Calculated properties

low cristobalite (silicon(IV) oxide)
functional: PBEsol
energy difference ΔE with respect to the Cc phase: -0.03 meV atom⁻¹

2H-SiGe
functional: PET-OMAD-S (machine-learned potential)
energy difference ΔE with respect to the Cc phase: 5.14 meV atom⁻¹

Al2PAs (Cm, No. 8)
functional: PBE
remark: doubtful: it includes the strain energy of another functional's geometry
energy difference ΔE with respect to the Cc phase: 0.55 meV atom⁻¹

LiAsSe2 (C2/m)
functional: PBE
remark: doubtful: it includes the strain energy of another functional's geometry
energy difference ΔE with respect to the Cc phase: 13.89 meV atom⁻¹